With r2SCAN+rVV10, we obtain for the etch step *HfF4 + HCl(g) → *HfF4-Cl + H (on 1 O), where Cl is shared with Hf (HCl splitting its H-Cl bond) on amorphous HfO2 with 6.7 F per nm² (at a site where one Hf atom starts bonded to O at 1.96, O at 2.03, O at 2.03, F at 2.16, F at 2.18, F at 2.25, F at 2.43 Å, 1.19 nm² cell) (remark: one patch of a glass that a learned potential made; one site of one small amorphous model; the saddle covers only a later part of the step; the saddle may be that of another motion; the surface is metastable, as it has a lower form) a zero-point vibrational energy correction to the reaction barrier from the path's starting geometry of -0.01 eV and a ZPE(TS) − ZPE(separated reactants) of 0.15 eV.
Calculations on the reaction Si-H* + FeCp2 → Si-Fe(C5H5)* + CpH (ligand exchange on a hydrogen-ended surface) on Si(100)-(2×1), with one H on each dimer atom (1.18 nm² cell) with r2SCAN+rVV10 yield a ZPE correction to the activation barrier, relative to the adsorbed state of -0.06 eV, a zero-point correction to ETS, with the separated reactants as the zero of energy of -0.05 eV and a ZPE(adsorbed state before reaction) − ZPE(separated reactants) of 0.01 eV.
With r2SCAN+rVV10, we obtain for the ligand transfer F* + TaCl5 → Cl* + TaFCl4, which hands Cl to a top Li atom (originally bonded to 5 F) on LiF(100) slab (1.18 nm² cell) (remark: the saddle may be that of another motion) a ZPE correction to the activation energy from the adsorbed state of 0.01 eV and a ZPE(TS) − ZPE(separated reactants) of 0.00 eV.
Calculations on the etch step HCl(g) → Cl (on 3 Au) + H (on 1 Au) (HCl breaking its H-Cl bond) on bare Au(111) (1.16 nm² cell) with r2SCAN+rVV10 yield a ZPE correction to the activation energy from the adsorbed state of -0.05 eV, a ZPE(TS) − ZPE(separated reactants) of -0.03 eV, a ZPE correction to E_ads before reaction of 0.01 eV and a ZPVE correction to ΔE_rxn (product relative to separated reactants) of -0.01 eV.